r2SCAN+D4 gives P4S13 in P1 a total magnetic moment per atom of 0.00 μB per atom.

GGA-PBE predicts that Cr3CoSb4 in P63/mmc has a total magnetic moment per atom of 0.05 μB per atom.